With r²SCAN+rVV10, we obtain for AgPb2PaS5 in Cmc21 an a-axis hole effective mass of 1.1 m₀, a hole effective mass along c of 1.3 m₀ and a m_h* along b of 10 m₀.
Calculations on Rb3YU2Se6 in C2/m with r²SCAN+rVV10 yield a m_h* along b of 15 m₀ and an effective hole mass along a direction 8° from the a axis of 25 m₀.
With r²SCAN+rVV10, we obtain for Na3Sm2DySe6 in C2/m an a-axis hole effective mass of 0.74 m₀, a m_h* along b of 0.75 m₀ and a hole effective mass m_h* normal to the (001) plane of 1.6 m₀.
With r²SCAN, we obtain for ScNpTiO6 in P42nm an in-plane (ab) hole effective mass of 8.6 m₀.
Calculations on CsFeScTe3 in P21/m with r²SCAN+rVV10 yield a m_h* along b of 0.22 m₀, a hole eff. mass (8° from [101]) of 2.6 m₀ and a hole eff. mass (6° from [10−1]) of 13 m₀.
With r²SCAN, we obtain for YAc(AsO4)2 in I-4 an in-plane (ab) hole effective mass of 2.9 m₀ and a hole effective mass along c of 4.7 m₀.
Calculations on Ba2Sc2(B2O5)(BO3)2 in C2/c with r²SCAN yield an effective hole mass along a direction 6° from the a axis of 1.9 m₀, a m_h* along b of 3.5 m₀ and a m_h* (6° from c*) of 11 m₀.
With r²SCAN, we obtain for wurtz-stannite Cu2ZnSiS4 an a-axis hole effective mass of 0.56 m₀, a hole effective mass along c of 2.0 m₀ and a m_h* along b of 3.0 m₀.
With r²SCAN, we obtain for CsPu(AsO4)2 in P-3 an in-plane (ab) hole effective mass of 7.0 m₀ and a hole effective mass along c of 9.2 m₀.
Calculations on K7Ag3O8 in P1 with r²SCAN yield a hole eff. mass (6° from [1−10]) of 8.4 m₀ and a hole effective mass at 16 degrees from the crystallographic c direction of 35 m₀.
Calculations on Rb3NaV2O7 in C2/m with r²SCAN yield a hole effective mass along [10−1] of 3.3 m₀, a m_h* along b of 5.7 m₀ and a hole eff. mass (21° from [101]) of 22 m₀.
Calculations on Cu2Al2Se3S in C2 with r²SCAN yield a m_h* (26° from c*) of 0.47 m₀, a m_h* along b of 1.3 m₀ and an effective hole mass along a direction 26° from the a axis of 2.7 m₀.